DFT results

crystal & symmetry & system & theory & result \\
\hline
Hg3CdTe4 & Pmn21, orthorhombic & biaxially strained by -0.75% in the (001) plane & Stillinger-Weber (force field) & volume 33.5 Å³/atom \\
Zr3Ta5N8 & Amm2 & - & MACE-MPA-0 (machine-learned potential) & bulk modulus 311 GPa \\
IrFe7 & I4/mmm, tetragonal & - & PBEsol & density of states within about 0.2 eV of the Fermi level 0.898 states/eV per atom; spin polarisation near the Fermi level 29.68 %; largest spin moment on one atom 2.416 μB \\
Mg3BaO4 & Cmmm, orthorhombic & - & vdW-DF2 & theoretical band gap 1.83 eV \\